## Hf diffusion along the Σ5 (310)[001] symmetric tilt grain boundary in fcc Rh
PBEsol results
remark: the same calculation in r2SCAN missed its lab check
energy of the substitutional Hf above the most stable state of Hf there: 0.00 eV
energy of the pair of substitutional Hf and a vacancy on Rh sites above the most stable state of Hf there: 1.35 eV
energy of the Hf interstitial or interstitialcy above the most stable state of Hf there: 0.94 eV